Computed values

We ran DFT (PBE) on SnSi7 (Pm) and found that its lattice constant a is 7.934 Å, its lattice constant b is 3.962 Å, its lattice constant c is 11.90 Å, its density is 2.967 g/cm³, its mean distance to the nearest neighbour is 2.394 Å and its β of the conventional cell is 109.4 °.

We ran DFT (PBEsol) on Ge3Si11 (R3m) (+1% uniaxial strain along [0001]) and found that its lattice constant a is 3.869 Å, its lattice constant c is 67.03 Å, its density is 3.020 g/cm³, its mean distance to the nearest neighbour is 2.372 Å, its shortest distance from Ge to its first shell of neighbours is 2.383 Å and its longest distance from Ge to its first shell of neighbours is 2.461 Å.